Hf3ZrS6Se2 (space group Pm) (+1.5% biaxial strain in the (001) plane) was studied in r²SCAN+rVV10, where its mean electron mass equals 0.57 m_e.

CsBi2 (space group Fd-3m) was studied in SevenNet-l3i5 (machine-learned potential), where its energy of formation equals -0.30 eV/atom.

Within PET-MAD-S 1.6 (machine-learned potential), Mg2ZrSiP4 (space group I-4) (at 10 GPa) is found to have a volume of 15.8 Å³/atom.

ordered Mg0.5Zn0.5O (space group R-3m) was studied in revPBE+D3(BJ), where its volume equals 9.6 Å³/atom.